{"compound": "gaseous SiH3(iPr-amd)", "system": "name: (N,N'-diisopropylacetamidinato)silane", "method": "ωB97M-V//ωB97X-D3(BJ)", "N 2p character of the orbital vacated on vertical ionization [%]": 81, "C 2p character of the orbital vacated on vertical ionization [%]": 11, "H 1s character of the orbital vacated on vertical ionization [%]": 5, "√⟨r²⟩ of the orbital emptied upon vertical ionization [Å]": 1.9}
{"compound": "hydroxylated α-Al2O3(0001), with 15.3 bridging OH per nm²", "system": "surface O atom (bonded to H and 2 Al, and to In of the adsorbate; donating 2 H bonds to O; 0.1 Å above the adsorbate-free surface's top heavy atom) beside the adsorbed product of the step O-H* + InMe3 → O-InMe2* + CH4, coverage 0.73 per nm²", "method": "PBEsol ΔSCF on r2SCAN+rVV10 geometries", "remark": "its lab check passed, but had no case like this; the product may have lower forms", "O 1s BE (vs. E_vac of the adsorbate-free surface, one-point calibration to experiment) [eV]": 536.01, "binding energy offset of the oxygen 1s photoemission peak from the substrate's own peak [eV]": 1.67}
{"compound": "amorphous phase of InGaZnO4 (270 K/ps quench)", "system": "In atom (neighbours O at 2.02, 2.10, 2.12, 2.14 and 2.43 Å; nearest metal Zn at 2.89 Å; 2.45 Å from the defect) at an O vacancy (charge +2; the missing O was bonded to 2 In and 1 Zn; nearest metals Zn at 2.0 Å, In at 2.5 Å, In at 2.6 Å, Zn at 2.8 Å and Zn at 3.0 Å)", "method": "LAK ΔSCF on r2SCAN geometries", "remark": "not checked against measurements; a learned potential made the glass; includes a lasting rearrangement of the glass; without the cell's charged background, about 0.2 eV higher per unit of positive charge", "In 3d BE shift vs. mean In BE of the defect-free film [eV]": 0.16}
{"compound": "monoclinic hafnium(IV) oxide", "space_group": "P2_1/c", "system": "interstitial H atom neighboring an interstitial F atom (H_i–F_i), spin-1/2 center with charge -1 and roughly C1 symmetry", "method": "r2SCAN on HSE06 geometries", "remark": "this charge is never the stable one", "sum of F atomic spin populations [electrons]": 0.00, "sum of H atomic spin populations [electrons]": 0.01, "sum of Hf atomic spin populations [electrons]": 0.65, "sum of O atomic spin populations [electrons]": 0.33}